| Formula | System | Functional | Remark | Result |
|---|---|---|---|---|
| amorphous ternary oxide containing indium and gallium in a mole ratio of 1 to 1 | O atom (bonded to 2 In and 2 Ga; 2.84 Å from the defect) at an O vacancy (charge 0; the missing O was bonded to 1 In and 2 Ga; nearest metals In at 1.5 Å, Ga at 1.8 Å, Ga at 2.5 Å, Ga at 3.0 Å and Ga at 3.6 Å) | r2SCAN meta-GGA | such values missed their lab check; a learned potential made the glass | ¹⁷O quadrupolar coupling constant C_Q 2.60 MHz; EFG asymmetry parameter η 0.36 |
| amorphous ternary oxide containing indium and zinc in a mole ratio of 5 to 1 | O atom (bonded to 4 In; 3.46 Å from the defect) at an O vacancy holding one H (charge +1; as H on metal; the missing O was bonded to 4 In; nearest metals In at 2.0 Å, In at 2.4 Å, In at 2.5 Å, In at 2.7 Å and Zn at 3.1 Å) | HSE06 on r2SCAN geometries | such values missed their lab check; a learned potential made the glass | ¹⁷O quadrupolar coupling constant C_Q -3.28 MHz |
| amorphous In-Ga-Zn oxide (In:Ga:Zn = 3:2:1) | O atom (bonded to 1 In, 1 Ga and 1 Zn; 2.62 Å from the defect) at interstitial H (charge -1; as H on metal; nearest metals In at 1.8 Å, Ga at 2.5 Å, Zn at 2.7 Å, In at 3.0 Å and Ga at 3.1 Å) | r2SCAN meta-GGA | such values missed their lab check; a learned potential made the glass; usually not the lowest form at this charge | ¹⁷O quadrupolar coupling constant C_Q 5.20 MHz; EFG asymmetry parameter η 0.62 |
| amorphous 2:1:1 indium-gallium-zinc oxide | O atom (bonded to 2 In, 1 Ga and 1 Zn at 1.98 to 2.11 Å), pristine, quenched model 8 | r2SCAN meta-GGA | such values missed their lab check; a learned potential made the glass | ¹⁷O quadrupolar coupling constant C_Q 1.83 MHz; EFG asymmetry parameter η 0.51 |